DFT results

LAK on r²SCAN geometries run on amorphous InGaZnO4 of low density (5.24 g/cm³), O atom (bonded to 1 In, 1 Ga and 1 Zn at 1.81 to 2.04 Å), defect-free, quenched sample 5 (remark: such values missed their lab check; a learned potential made the glass) finished: quadrupole coupling C_Q of ¹⁷O = 4.94 MHz
HSE06-D3(BJ)//r²SCAN+rVV10 run on non-crystalline SiO2 with 4.1 surface OH groups per square nanometer, reaction OH* + MeSH → SMe* + H2O (MeSH = methanethiol), supercell area of 1.45 nm² (remark: r2SCAN+rVV10 missed its lab check on barriers; one patch of a glass that a learned potential made; the adsorbed and transition states count from slightly different forms of the surface; the reference surface relaxed to a lower form; the slab has a lower form) finished: activation barrier (from the adsorbed state) = 1.87 eV